CaLa2CoO6 (space group No. 14) was studied in r2SCAN+U, where its mean Co spin moment together with the spin it induces in its surroundings equals 1 Bohr magnetons.
Within r²SCAN, Ca3ReO6 (space group No. 14) is found to have a mean Re spin moment together with the spin it induces in its surroundings of 1 Bohr magnetons.
MgCo2Al (space group P4/mmm) was studied in r²SCAN (remark: With all its spins parallel, the crystal lies 22 meV per spin above this order in r2SCAN, which is far less than in the model. So its spins don't follow the model, and none of these values can be relied on), where its mean Co spin moment together with the spin it induces in its surroundings equals 1.02 Bohr magnetons.
Within r2SCAN+rVV10, AgAu2F12 (space group No. 2) is found to have a mean Ag spin moment together with the spin it induces in its surroundings of 1 Bohr magnetons.
Within r2SCAN+U, Na4MnSbO6 (space group No. 1) is found to have a mean Mn spin moment together with the spin it induces in its surroundings of 4 Bohr magnetons.
Within r2SCAN+U, InVMo2O8 (space group No. 164) is found to have a mean V spin moment together with the spin it induces in its surroundings of 2 Bohr magnetons.
CrTiBr6 (space group No. 15) was studied in r2SCAN+U+rVV10, where its mean Cr spin moment together with the spin it induces in its surroundings equals 3 Bohr magnetons and its mean Ti spin moment together with the spin it induces in its surroundings equals 1 Bohr magnetons.
AuCd-type NbPt was studied in r²SCAN, where its mean Nb spin moment together with the spin it induces in its surroundings equals 0.39 Bohr magnetons.
Zr2FeP (space group No. 11) was studied in r²SCAN, where its mean Fe spin moment together with the spin it induces in its surroundings equals 1.73 Bohr magnetons.
Within r²SCAN, Ba3Fe3Se7 (space group P63mc) (remark: With all its spins parallel, the crystal lies 246 meV per spin above this order in r2SCAN+rVV10, which is far more than in the model. So its spins don't follow the model, and none of these values can be relied on) is found to have a mean Fe spin moment together with the spin it induces in its surroundings of 4.17 Bohr magnetons.
Within r²SCAN, Ag2P2O7 (space group No. 12) is found to have a mean Ag spin moment together with the spin it induces in its surroundings of 0.70 Bohr magnetons.
Within r2SCAN+U, CaEuH2I2 (space group No. 99) is found to have a mean Eu spin moment together with the spin it induces in its surroundings of 6.98 Bohr magnetons.
Within r²SCAN, Sr2CoN2 (space group No. 12) is found to have a mean Co spin moment together with the spin it induces in its surroundings of 2.13 Bohr magnetons.
Within r2SCAN+U+rVV10, LiAgFeBr5 (space group No. 15) is found to have a mean Fe spin moment together with the spin it induces in its surroundings of 5 Bohr magnetons.
FeReBr7 (space group No. 7) was studied in r2SCAN+U+rVV10, where its mean Fe spin moment together with the spin it induces in its surroundings equals 5 Bohr magnetons and its mean Re spin moment together with the spin it induces in its surroundings equals 3 Bohr magnetons.
Within r²SCAN, TiPtAl (space group No. 194) is found to have a mean Ti spin moment together with the spin it induces in its surroundings of 0.53 Bohr magnetons.
Ca2MnRhO6 (space group C2/m) was studied in r²SCAN, where its mean Mn spin moment together with the spin it induces in its surroundings equals 3.99 Bohr magnetons.
GdSiO (space group No. 166) was studied in r²SCAN, where its mean Gd spin moment together with the spin it induces in its surroundings equals 7 Bohr magnetons.
Within r2SCAN+U, CsCl-type EuCd is found to have a mean Eu spin moment together with the spin it induces in its surroundings of 7.33 Bohr magnetons.
Within r2SCAN+U+rVV10, Co2MnO6 (space group Cmce) is found to have a mean Co spin moment together with the spin it induces in its surroundings of 1 Bohr magnetons and a mean Mn spin moment together with the spin it induces in its surroundings of 3 Bohr magnetons.
Within r2SCAN+U, KNiAsF6 (space group No. 143) is found to have a mean Ni spin moment together with the spin it induces in its surroundings of 2 Bohr magnetons.
CsGdMnSe3 (space group No. 63) was studied in r²SCAN, where its mean Gd spin moment together with the spin it induces in its surroundings equals 6.98 Bohr magnetons and its mean Mn spin moment together with the spin it induces in its surroundings equals 4.86 Bohr magnetons.
Within r2SCAN+U, Fr2MnF6 (space group No. 225) is found to have a mean Mn spin moment together with the spin it induces in its surroundings of 3 Bohr magnetons.
Within r²SCAN, Co2MoAl (space group P4/mmm) (remark: With all its spins parallel, the crystal lies 69 meV per spin above this order in r2SCAN, which is far less than in the model. So its spins don't follow the model, and none of these values can be relied on) is found to have a mean Co spin moment together with the spin it induces in its surroundings of 0.99 Bohr magnetons.